| Crystal | Symmetry | Method | Result |
|---|---|---|---|
| SrLaCu₄ intermetallic | Pmmm | r2SCAN meta-GGA | ε2^inter(3 eV) 9.1; ε2^inter(5 eV) 3.7 |
| lanthanum heptatantalate | P6̄c2 | r2SCAN shifted to the HSE06 gap | optical absorption edge at 1 μm⁻¹ (direct transitions only) 4.99 eV; computed onset–gap separation (E_onset − E_gap) 0.27 eV; optical absorption edge at 10 μm⁻¹ (direct transitions only) 5.24 eV; α_dir(589 nm) 0.00 per μm; maximum theoretical PV efficiency for a 0.5-micrometer-thick absorber (direct absorption only) 0.0 % |
| Li4AuI5 | R3m | r2SCAN+rVV10 | formation energy -1.05 eV atom⁻¹ |
| barium tin hydroxide | P2₁/c | r2SCAN meta-GGA | formation energy -1.58 eV atom⁻¹ |
| barium europium aluminum oxide Ba₂EuAlO₅ | P2₁ | HSE06 hybrid DFT | computed smallest direct band-gap energy Eg,dir 3.57 eV |
| C₃₀H₂₂F₁₀N₂O₄ | P1̄ | r2SCAN+rVV10 | 2p orbital population per C atom (occupied states) 2.6; C 2p-band center vs. VBM (occupied states) -5.01 eV; 1s orbital population per H atom (occupied states) 0.6; H 1s-band center vs. VBM (occupied states) -5.22 eV; 2p orbital population per O atom (occupied states) 4.7; O 2p-band center vs. VBM (occupied states) -4.51 eV |
| potassium copper vanadium selenide K₂CuVSe₄ | Fddd | r2SCAN + spin-orbit coupling | spin-splitting energy ΔE (VB) 0.00 meV; α (VB spin splitting) 0.00 eV Å; conduction-band spin splitting 0.00 meV; coefficient α of the linear-in-k spin splitting in the conduction band 0.00 eV Å |
| platinum germanide Pt₂Ge | I4/mmm | r2SCAN meta-GGA | mean Bader charge on platinum atoms -0.43 e; mean Bader charge on germanium atoms 0.86 e |